DFT results

Q: What does r²SCAN+rVV10 give for one Rh atom on a free-standing InSe monolayer missing one Se atom from its upper face (relaxed adsorption configuration, approached from below)?
A: The Bader effective charge of Rh, positive for electron loss is -0.03 e, the Hirshfeld spin population of Rh, N↑ − N↓ is 0.74 μ_B, the total magnetization is 1 μ_B, the d_min(Rh–Se) is 2.41 Å and the d_min(Rh–In) is 2.44 Å.

Task: estimate the r²SCAN+rVV10//rev-vdW-DF2 result for the reaction RuCp(CO)* → Ru(Cp)* + CO* on Ru(10-15) (remark: the same calculation in rev-vdW-DF2 missed its lab check).
Answer: E_a from the adsorbed reactant 0.28 eV

Q: What does transition-state theory with Eckart tunneling on PBE0-D3(BJ)//ωB97X-D3(BJ) give for the gas-phase oxidative addition of HCl to Ru(CO)4 to form RuHCl(CO)4 (remark: the same calculation in ωB97M-V missed its lab check on rates; part of the path wasn't followed, so the barrier may be higher; overstated, as the saddle lies below the reactants; may be far slower at low pressure)?
A: The base-10 logarithm of the limiting high-pressure rate constant k_∞ in cm³ molecule⁻¹ s⁻¹ at 100 °C is -11.7, the base-10 logarithm of the limiting high-pressure rate constant k_∞ in cm³ molecule⁻¹ s⁻¹ at 200 °C is -12.0, the base-10 logarithm of the limiting high-pressure rate constant k_∞ in cm³ molecule⁻¹ s⁻¹ at 300 °C is -12.2 and the base-10 logarithm of the limiting high-pressure rate constant k_∞ in cm³ molecule⁻¹ s⁻¹ at 400 °C is -12.3.

Q: What does LAK on r²SCAN geometries give for an O atom (bonded to 1 In and 2 Ga; 3.12 Å from the defect) at interstitial H (charge -1; as H on metal; nearest metals Zn at 1.7 Å, In at 2.0 Å, Zn at 2.4 Å, Ga at 3.2 Å and In at 3.2 Å) in amorphous In-Ga-Zn oxide (In:Ga:Zn = 4:2:3) (remark: such values missed their lab check; a learned potential made the glass; usually not the lowest form at this charge)?
A: The oxygen-17 quadrupolar coupling C_Q is 4.97 MHz.